CaLaRh<sub>2</sub> (#123) by r²SCAN => ρ<sub>ph</sub>(300 K) in the ab plane 15.88 μΩ-cm, phonon-limited resistivity along the c axis at 300 K 12.98 μΩ-cm, λ<sub>e</sub>-ph 0.314, electron mean free path at 300 K 9.587 nm